DFT results

| Compound | System | Functional | Remark | Result |
|---|---|---|---|---|
| interstitial O near the interface of amorphous HfO2 on amorphous SiO2 | 1.3 Å into the amorphous HfO2 from interface 1, bonded to 3 Hf at charge +1, bonded to 1 Hf + 1 Si at charge -2, Fermi level at the VBM of amorphous HfO2, against O2 molecules | r2SCAN meta-GGA | one site in one model; includes a wider rearrangement of the stack; not converged with the cell's size; its depth differs with its charge; not checked against measurements | formation energy (charge -1) 2.36 eV; formation energy (charge -2) 2.74 eV |
| TaH(NH3)Cp2 adsorbed on N-terminated ε-TaN(10-11) | - | RPBE//rev-vdW-DF2 | the same calculation in rev-vdW-DF2 missed its lab check; an adsorbate's ring lies on the surface, and has nearly left its metal | formation energy (against Ta(s), CH4(g), NH3(g) and H2(g)) 11.31 eV |
| interstitial carbon near the 4H-SiC(0001)/Al$_2$O$_3$ interface | 4.4 Å into the amorphous Al2O3 from interface 2, the C face, (000-1), of 4H-SiC against Al2O3, bonded to 1 Al + 2 O at charge +2, bonded to 3 Al + 1 O at charge -2, Fermi level at the VBM of 4H-SiC, against graphite | HISS | one site in one model; includes a wider rearrangement of the stack; not converged with the cell's size; not checked against measurements | formation energy (charge +1) 2.89 eV |
| atomic Rh adsorbed on Al/Rh-terminated RhAl(110) precovered with 3.0 I per nm² | surface cell area 1.01 nm² | RPBE//rev-vdW-DF2 | the same calculation in rev-vdW-DF2 missed its lab check on clean surfaces | formation energy (against Rh(s)) 0.49 eV; change in adsorption energy from the clean surface (positive if weaker) -0.27 eV |
| SiH adsorbed on the Si-terminated Mo$_3$Si(110) surface pre-covered by 8.9 C nm⁻² | surface cell area 1.35 nm² | RPBE//rev-vdW-DF2 | the same calculation in rev-vdW-DF2 missed its lab check on clean surfaces; the surface itself rearranges; the layer rearranges into a higher form than its reference, and a lower one may exist; may include a further rebuilding of the surface | formation energy (against SiH4(g) and H2(g)) 0.35 eV |
| CH$_3$CH$_2$CH$_2$CH$_2$ on Ir(100) | - | optB88-vdW//rev-vdW-DF2 | the same calculation in rev-vdW-DF2 missed its lab check | formation energy (against CH4(g) and H2(g)) 1.61 eV |
| Hf(cyclo[CCHCHCHCH])(CH3)2Cp adsorbed on Si-terminated HfSi(210) (axes b < c < a) | - | RPBE//rev-vdW-DF2 | the same calculation in rev-vdW-DF2 missed its lab check; an adsorbate's ring lies on the surface, and has nearly left its metal | formation energy (against Hf(s), CH4(g) and H2(g)) 13.50 eV |
| CHC(O)CHCO on Rh(100) | - | rev-vdW-DF2 | this method missed its lab check | formation energy (against CH4(g), H2O(g) and H2(g)) 4.38 eV |
| cyclo[CH(SiH)CHCHCHCH](ads) on Ti$_5$Si$_3$(0001), Si/Ti-terminated | - | RPBE//rev-vdW-DF2 | the same calculation in rev-vdW-DF2 missed its lab check; the program warned about an electronic state; some starts fell apart, so it may be short-lived | formation energy (against SiH4(g), CH4(g) and H2(g)) 6.22 eV |
| ZrCl2 adsorbed on Al-terminated D023-ZrAl3(110) | - | optB88-vdW//rev-vdW-DF2 | the same calculation in rev-vdW-DF2 missed its lab check | formation energy (against Zr(s), HCl(g) and H2(g)) -4.11 eV |
| SiH3SiHSiH3 adsorbed on Ni/Si-terminated NiSi(111) precovered with 7.8 Ni per nm² | 1.16 nm² cell | RPBE//rev-vdW-DF2 | the same calculation in rev-vdW-DF2 missed its lab check on clean surfaces; an adsorbed state may be short-lived | formation energy (against SiH4(g) and H2(g)) -1.95 eV; change in adsorption energy from the clean surface (positive if weaker) -1.64 eV |
| interstitial H near the HfO$_2$/Ge(001) interface | 3.9 Å into the Ge from interface 1, the upper (001) face of Ge against HfO2, bonded to 1 Ge at charge +1, bonded to 1 Ge at charge -1, Fermi level at the VBM of Ge, against H2 molecules | HSE06 hybrid DFT | one site in one model; includes a wider rearrangement of the stack; not converged with the cell's size; its depth differs with its charge; not checked against measurements | formation energy (charge +1) -1.46 eV |
| Pt(cyclo[CCHCHCHCH])* on Pt(111) | - | RPBE//rev-vdW-DF2 | the same calculation in rev-vdW-DF2 missed its lab check; an adsorbate's ring lies on the surface, and has nearly left its metal | formation energy (against Pt(s), CH4(g) and H2(g)) 7.50 eV |
| F interstitial in an amorphous In-Ga mixed oxide (In:Ga = 2:1 by moles of metal) | site where it relaxes to a fluoride ion in the -1 charge state, F coordinated to Ga (1.98 Å) and In (2.26 Å), Fermi level at the CBM, relative to ½F$_2$ | r2SCAN meta-GGA | a learned potential made the glass; not checked against measurements; one site in one model | formation energy (charge -1) -3.01 eV |
| interstitial-type H defect near the interface of a monoclinic ZrO$_2$(001) layer on non-crystalline SiO$_2$ | position 0.4 Å into a-SiO$_2$ from interface 1, 1 O nearest neighbours at charge +1, 2 Zr nearest neighbours at charge -1, E$_F$ at the top of the m-ZrO$_2$ valence band, chemical potential set by H$_2$ molecules | r2SCAN meta-GGA | one site in one model; not checked against measurements | formation energy (charge +1) -2.96 eV |
| interstitial O near the a-SiO$_2$/a-InGaZnO$_4$ interface in structure model 2 | 6.3 Å into the amorphous InGaZnO4 from interface 2, bonded to 1 Ga + 1 In + 1 Zn at charge +2, bonded to 1 Ga + 1 In + 1 Zn at charge -2, Fermi level at the VBM of amorphous InGaZnO4, against O2 molecules | r2SCAN meta-GGA | one site in one model; the defect moves or rebonds away from this site; its depth differs with its charge; not checked against measurements | formation energy (charge -1) 1.85 eV |